| Formula | Case | Method | Remark | Result |
|---|---|---|---|---|
| the reaction C2H5* → CH3* + CH2* on Al/Cu-terminated θ-CuAl2(101) | - | harmonic transition-state theory on rev-vdW-DF2 | this method missed its lab check on barriers | 200 °C forward rate constant, log10(k/s⁻¹) -7.0; 300 °C forward rate constant, log10(k/s⁻¹) -3.5; 400 °C forward rate constant, log10(k/s⁻¹) -1.0; lg(k_rev/s⁻¹) at 300 °C, site-normalised, unit coverages -0.9 |
| cleavage of SiH4* into SiH3* and H* on the (111) face of Ni/Si-terminated NiSi predosed with 0.6 iPr-dad per square nanometre | 1.54 nm² cell, iPr-dad: 1,4-diisopropyl-1,4-diazabutadiene | harmonic transition-state theory on optB88-vdW//rev-vdW-DF2 | the same calculation in rev-vdW-DF2 missed its lab check on clean surfaces' barriers | 200 °C forward rate constant, log10(k/s⁻¹) 7.4; 300 °C forward rate constant, log10(k/s⁻¹) 7.9; 400 °C forward rate constant, log10(k/s⁻¹) 8.3; lg(k_rev/s⁻¹) at 300 °C, site-normalised, unit coverages -1.3; log10 γ (reaction probability per gas-phase collision with the surface, no blocking by the layer, 300 °C) -2.9 |
| dissociation of adsorbed SiH4 into SiH3* and H* on Si-terminated MoSi2(112) (tetragonal phase) bearing 2.4 (CH3)3CN per nm² | 1.65 nm² surface supercell | harmonic transition-state theory on r²SCAN+rVV10//rev-vdW-DF2 | the same calculation in rev-vdW-DF2 missed its lab check on clean surfaces' barriers | 200 °C forward rate constant, log10(k/s⁻¹) 0.8; 300 °C forward rate constant, log10(k/s⁻¹) 2.5; 400 °C forward rate constant, log10(k/s⁻¹) 3.7; lg(k_rev/s⁻¹) at 300 °C, site-normalised, unit coverages -3.9; log10 γ (reaction probability per gas-phase collision with the surface, no blocking by the layer, 300 °C) -9.3 |
| *MoF6 → *MoF5 + *F on CH3*-precovered Mo(321), 5.4 CH3* nm⁻² | 1.11 nm² surface supercell | harmonic transition-state theory on r²SCAN+rVV10//rev-vdW-DF2 | the same calculation in rev-vdW-DF2 missed its lab check on clean surfaces' barriers; it may split as it lands; may be too fast, as any rise to the separated fragments isn't counted; further bonds break past the saddle | 200 °C forward rate constant, log10(k/s⁻¹) 12.5; 300 °C forward rate constant, log10(k/s⁻¹) 12.5; 400 °C forward rate constant, log10(k/s⁻¹) 12.5 |
| reaction Ru(Me-amd)2(CO)2* + O* → Ru(CH3NC(CH3)NCH2)(Me-amd)(CO)2* + OH* on Ru(0001) precovered with 7.5 O per nm² | 1.59 nm² cell, Me-amd: N,N'-dimethylacetamidinate | harmonic transition-state theory on rev-vdW-DF2 | this method missed its lab check on clean surfaces' barriers; may be too fast, as any rise to the separated fragments isn't counted | log10 of the forward rate constant in s⁻¹ at 200 °C, per site at unit coverages -3.6; log10 of the forward rate constant in s⁻¹ at 300 °C, per site at unit coverages -0.8; log10 of the forward rate constant in s⁻¹ at 400 °C, per site at unit coverages 1.2 |
| NiCl2(a) + H(a) → NiCl(a) + HCl(a) on Ni2Al3(10-11) (Al-terminated) | - | harmonic transition-state theory on RPBE//rev-vdW-DF2 | the saddle is only one stage's, and another may be higher; DFT didn't follow the whole path | log10 of the forward rate constant in s⁻¹ at 200 °C, per site at unit coverages -7.0; log10 of the forward rate constant in s⁻¹ at 300 °C, per site at unit coverages -3.3; log10 of the forward rate constant in s⁻¹ at 400 °C, per site at unit coverages -0.8; lg(k_rev/s⁻¹) at 300 °C, site-normalised, unit coverages 11.8 |
| the reaction Hf(NH2)Cp2* → HfCp2* + NH2* on Hf/N-terminated HfN(100) | - | harmonic transition-state theory on r²SCAN+rVV10//rev-vdW-DF2 | the same calculation in rev-vdW-DF2 missed its lab check on barriers | 200 °C forward rate constant, log10(k/s⁻¹) -1.0; 300 °C forward rate constant, log10(k/s⁻¹) 1.5; 400 °C forward rate constant, log10(k/s⁻¹) 3.2; lg(k_rev/s⁻¹) at 300 °C, site-normalised, unit coverages 7.1 |
| reaction Ir(Me-amd)(CO)2* → Ir(Me-amd)(CO)* + CO* on Ir(111) precovered with 15.5 Zn per nm² | 1.61 nm² cell, Me-amd: N,N'-dimethylacetamidinate | harmonic transition-state theory on rev-vdW-DF2 | this method missed its lab check on clean surfaces' barriers; may be too fast, as any rise to the separated fragments isn't counted | 200 °C forward rate constant, log10(k/s⁻¹) 1.3; 300 °C forward rate constant, log10(k/s⁻¹) 3.4; 400 °C forward rate constant, log10(k/s⁻¹) 4.9; log10 of the reaction probability per incident gas molecule at 300 °C -5.2 |
| the reaction C2H5* → CH3* + CH2* on Al-terminated D023-ZrAl3(110) | - | harmonic transition-state theory on optB88-vdW//rev-vdW-DF2 | the same calculation in rev-vdW-DF2 missed its lab check on barriers | 200 °C forward rate constant, log10(k/s⁻¹) -5.0; 300 °C forward rate constant, log10(k/s⁻¹) -1.8; 400 °C forward rate constant, log10(k/s⁻¹) 0.5; lg(k_rev/s⁻¹) at 300 °C, site-normalised, unit coverages -5.8 |
| surface reaction SiCl4(ads) → SiCl3(ads) + Cl(ads) on Co/Si-terminated CoSi(100) initially covered with PF3 at 3.4 per nm² | 1.17 nm² surface supercell | harmonic transition-state theory on r²SCAN+rVV10//rev-vdW-DF2 | the same calculation in rev-vdW-DF2 missed its lab check on clean surfaces' barriers; DFT didn't follow the whole path; the slab's lower magnetic state isn't used; may be too fast, as any rise to the separated fragments isn't counted | 200 °C forward rate constant, log10(k/s⁻¹) 7.2; 300 °C forward rate constant, log10(k/s⁻¹) 8.0; 400 °C forward rate constant, log10(k/s⁻¹) 8.6 |
| the reaction Al(iPr-amd)(CH3)* → Al(CH3)* + iPr-amd* on Al/Cu-terminated η2-CuAl(001) (axes b < c < a) | iPr-amd: N,N'-diisopropylacetamidinate | harmonic transition-state theory on rev-vdW-DF2 | this method missed its lab check on barriers; the barrier may be far too high, as the path may not begin at the reactant's lowest pose | 200 °C forward rate constant, log10(k/s⁻¹) -0.4; 300 °C forward rate constant, log10(k/s⁻¹) 2.2; 400 °C forward rate constant, log10(k/s⁻¹) 4.1; lg(k_rev/s⁻¹) at 300 °C, site-normalised, unit coverages 2.7 |
| *CH3CH(CH3)OH → *CH3CH(CH3)O + *H over Pt(111) | - | harmonic transition-state theory on r²SCAN+rVV10//rev-vdW-DF2 | the same calculation in rev-vdW-DF2 missed its lab check on barriers | 200 °C forward rate constant, log10(k/s⁻¹) 5.3; 300 °C forward rate constant, log10(k/s⁻¹) 6.5; 400 °C forward rate constant, log10(k/s⁻¹) 7.3; lg(k_rev/s⁻¹) at 300 °C, site-normalised, unit coverages 7.0; log10 of the reaction probability per incident gas molecule at 300 °C -2.0 |
| transfer of one chlorine atom from AlCl3* to the surface, leaving AlCl2*, on Al/Sc-terminated Al3Sc(111) with Sc preadsorbed at an areal density of 10.3 nm⁻² | 1.16 nm² surface supercell | harmonic transition-state theory on rev-vdW-DF2 | this method missed its lab check on clean surfaces' barriers; the program warned about an electronic state; an adsorbed state may be short-lived; it may split as it lands; the surface itself rearranges; may be too fast, as any rise to the separated fragments isn't counted | 200 °C forward rate constant, log10(k/s⁻¹) 11.0; 300 °C forward rate constant, log10(k/s⁻¹) 11.3; 400 °C forward rate constant, log10(k/s⁻¹) 11.6 |
| reaction Al(CH3CH(CH2)CH3)3* → Al(CH3CH(CH2)CH3)2* + CH3CH(CH2)CH3* on Al/Ni-terminated NiAl(110) precovered with 1.8 acac per nm² | 1.64 nm² cell, acac: acetylacetonate | harmonic transition-state theory on rev-vdW-DF2 | this method missed its lab check on clean surfaces' barriers; may be too fast, as any rise to the separated fragments isn't counted | 200 °C forward rate constant, log10(k/s⁻¹) 10.4; 300 °C forward rate constant, log10(k/s⁻¹) 10.8; 400 °C forward rate constant, log10(k/s⁻¹) 11.1; log10 γ (reaction probability per gas-phase collision with the surface, no blocking by the layer, 300 °C) -0.3 |
| reaction CO* → C* + O* on Al-terminated RuAl(100) precovered with 11.2 CO per nm² | 1.07 nm² surface supercell | harmonic transition-state theory on RPBE//rev-vdW-DF2 | the surface itself rearranges | 200 °C forward rate constant, log10(k/s⁻¹) -26.5; 300 °C forward rate constant, log10(k/s⁻¹) -20.4; 400 °C forward rate constant, log10(k/s⁻¹) -16.1; log10 γ (reaction probability per gas-phase collision with the surface, no blocking by the layer, 300 °C) -34.0 |
| HCOOH* dissociation to HCO* + OH* on Rh(211) with 1.7 acac/nm² preadsorbed | 1.78 nm² cell, acac: acetylacetonate | harmonic transition-state theory on r²SCAN+rVV10//rev-vdW-DF2 | the same calculation in rev-vdW-DF2 missed its lab check on clean surfaces' barriers; the slab's lower magnetic state isn't used | 200 °C forward rate constant, log10(k/s⁻¹) 7.3; 300 °C forward rate constant, log10(k/s⁻¹) 8.1; 400 °C forward rate constant, log10(k/s⁻¹) 8.7; lg(k_rev/s⁻¹) at 300 °C, site-normalised, unit coverages 2.2 |
| Cl elimination from adsorbed Si2Cl6 to adsorbed SiCl2SiCl3 on Si-terminated ZrSi2(021) (lattice axes c < a < b) | - | harmonic transition-state theory on optB88-vdW//rev-vdW-DF2 | the same calculation in rev-vdW-DF2 missed its lab check on barriers; an adsorbed state has a lower form, perhaps behind a barrier; DFT didn't follow the whole path | 200 °C forward rate constant, log10(k/s⁻¹) 9.3; 300 °C forward rate constant, log10(k/s⁻¹) 9.8; 400 °C forward rate constant, log10(k/s⁻¹) 10.1 |
| scission of SiH3N(CH3)2* into N(CH3)2* and SiH3* on Si-terminated WSi2 (112) in its tetragonal form, precovered with 12.9 O atoms per nm² | 1.24 nm² surface supercell | harmonic transition-state theory on rev-vdW-DF2 | this method missed its lab check on clean surfaces' barriers; the surface itself rearranges; may include a further rebuilding of the surface; may be too fast, as any rise to the separated fragments isn't counted | 200 °C forward rate constant, log10(k/s⁻¹) -5.3; 300 °C forward rate constant, log10(k/s⁻¹) -2.1; 400 °C forward rate constant, log10(k/s⁻¹) 0.2; log10 γ (reaction probability per gas-phase collision with the surface, no blocking by the layer, 300 °C) -9.1 |
| reaction IrCl3* → IrCl2* + Cl* on Si-terminated IrSi(011) (axes b < a < c) precovered with 3.8 N(CH3)2 per nm² | 1.57 nm² surface supercell | harmonic transition-state theory on optB88-vdW//rev-vdW-DF2 | the same calculation in rev-vdW-DF2 missed its lab check on clean surfaces' barriers; the layer rearranges into a higher form than its reference, and a lower one may exist; an adsorbed state may be short-lived; it may split as it lands; the saddle has no imaginary mode on a rigid slab; an earlier saddle may be higher; may be too fast, as any rise to the separated fragments isn't counted | 200 °C forward rate constant, log10(k/s⁻¹) 10.7; 300 °C forward rate constant, log10(k/s⁻¹) 11.0; 400 °C forward rate constant, log10(k/s⁻¹) 11.2 |
| dissociation of adsorbed Co(PF3) into Co* and PF3* on Co/Si-terminated CoSi2(110) | - | harmonic transition-state theory on r²SCAN+rVV10//rev-vdW-DF2 | the same calculation in rev-vdW-DF2 missed its lab check on barriers | 200 °C forward rate constant, log10(k/s⁻¹) 3.0; 300 °C forward rate constant, log10(k/s⁻¹) 4.7; 400 °C forward rate constant, log10(k/s⁻¹) 5.8; lg(k_rev/s⁻¹) at 300 °C, site-normalised, unit coverages 3.8 |
| SiHCl* dissociation to SiH* + Cl* on the Ti5Si3(0001) surface exposing both Si and Ti | - | harmonic transition-state theory on RPBE//rev-vdW-DF2 | the program warned about an electronic state; no saddle, and the path may rise further | 200 °C forward rate constant, log10(k/s⁻¹) 11.4; 300 °C forward rate constant, log10(k/s⁻¹) 11.7; 400 °C forward rate constant, log10(k/s⁻¹) 11.9; lg(k_rev/s⁻¹) at 300 °C, site-normalised, unit coverages 3.8 |
| the reaction AlCl* → Al* + Cl* on Al/Rh-terminated RhAl(110) precovered with 8.9 O per nm² | 1.01 nm² cell | harmonic transition-state theory on RPBE//rev-vdW-DF2 | the surface itself rearranges; the layer rearranges into a higher form than its reference, and a lower one may exist; the saddle has no imaginary mode on a rigid slab; may include a further rebuilding of the surface | 200 °C forward rate constant, log10(k/s⁻¹) -6.0; 300 °C forward rate constant, log10(k/s⁻¹) -2.8; 400 °C forward rate constant, log10(k/s⁻¹) -0.6 |
| the reaction SiH3N(CH3)2* → N(CH3)2* + SiH3* on Ru/Si-terminated CsCl-type RuSi(110) precovered with 12.3 O per nm² | 0.97 nm² cell | harmonic transition-state theory on RPBE//rev-vdW-DF2 | the surface itself rearranges; the layer rearranges into a lower form than its reference; an adsorbed state may be short-lived; it may split as it lands; counts from the reactant's rearranged layer; the top may be too high, as its layer is in a higher form than the reactant's; the search may have missed a lower arrangement of the layer; may include a further rebuilding of the surface; may be too fast, as any rise to the separated fragments isn't counted; the reactant is unbound in this method, so this means little | 200 °C forward rate constant, log10(k/s⁻¹) -19.1; 300 °C forward rate constant, log10(k/s⁻¹) -14.1; 400 °C forward rate constant, log10(k/s⁻¹) -10.6 |
| bond-breaking step Ti(CH3)Cl* → TiCl* + CH3* on C54-TiSi2(131) (a < b < c) terminated in Si/Ti | - | harmonic transition-state theory on r²SCAN+rVV10//rev-vdW-DF2 | the same calculation in rev-vdW-DF2 missed its lab check on barriers; the surface itself rearranges | 200 °C forward rate constant, log10(k/s⁻¹) 1.3; 300 °C forward rate constant, log10(k/s⁻¹) 3.4; 400 °C forward rate constant, log10(k/s⁻¹) 4.9; lg(k_rev/s⁻¹) at 300 °C, site-normalised, unit coverages 11.3 |
| IrH(PF3)4* dissociation to Ir(PF3)4* + H* on the IrAl(110) surface exposing both Al and Ir | - | harmonic transition-state theory on rev-vdW-DF2 | this method missed its lab check on barriers; the barrier may be far too high, as the top wasn't joined to the reactant; no saddle, as the path falls straight to the products; further bonds break past the saddle | 200 °C forward rate constant, log10(k/s⁻¹) 5.9; 300 °C forward rate constant, log10(k/s⁻¹) 7.1; 400 °C forward rate constant, log10(k/s⁻¹) 8.0; lg(k_rev/s⁻¹) at 300 °C, site-normalised, unit coverages -2.9; log10 of the reaction probability per incident gas molecule at 300 °C -6.0 |
| reaction AlCl3* → AlCl2* + Cl* on Al-terminated γ-TiAl(110) precovered with 3.7 CH3CH(CH3)O per nm² | 1.37 nm² surface supercell | harmonic transition-state theory on r²SCAN+rVV10//rev-vdW-DF2 | the same calculation in rev-vdW-DF2 missed its lab check on clean surfaces' barriers; the layer rearranges into a higher form than its reference, and a lower one may exist; an adsorbed state may be short-lived; the search may have missed a lower arrangement of the layer; no saddle, as the path falls straight to the products; the slab's lower magnetic state isn't used; may be too fast, as any rise to the separated fragments isn't counted | 200 °C forward rate constant, log10(k/s⁻¹) 11.6; 300 °C forward rate constant, log10(k/s⁻¹) 11.8; 400 °C forward rate constant, log10(k/s⁻¹) 11.9 |
| the reaction Mo(Cp)* → Mo(cyclo[CCHCHCHCH])* + H* on Si-terminated Mo5Si3(110) | - | harmonic transition-state theory on RPBE//rev-vdW-DF2 | - | 200 °C forward rate constant, log10(k/s⁻¹) -4.1; 300 °C forward rate constant, log10(k/s⁻¹) -1.2; 400 °C forward rate constant, log10(k/s⁻¹) 0.8; lg(k_rev/s⁻¹) at 300 °C, site-normalised, unit coverages 6.5 |